Crystal  Symmetry  Case  Method  Substitutional energy [eV]
tetragonal Co$_2$HfSi$_2$  I4/mmm  Ti dopant on a Hf site, 1 out of 5  MACE-MPA-0 (machine-learned potential)  0.56